DFT results

amorphous InGaZnO4, Zn atom (neighbours O at 2.00, 2.09, 2.09 and 2.17 Å; H at 1.71 Å; nearest metal In at 3.01 Å; 1.71 Å from the defect) at an O vacancy holding two H (charge 0; as two H on metals; the missing O was bonded to 2 Ga and 1 Zn; nearest metals Ga at 1.9 Å, Zn at 2.1 Å, Ga at 2.5 Å, Ga at 3.1 Å and Zn at 3.4 Å) by r2SCAN (remark: not checked against measurements; a learned potential made the glass; with the core hole its sign may differ) -> ΔE<sub>B</sub>(Zn 1s, initial state) with respect to the pristine-film Zn average 0.11 eV, initial-state zinc 1s core-electron binding energy minus that of the same atom without the defect 0.53 eV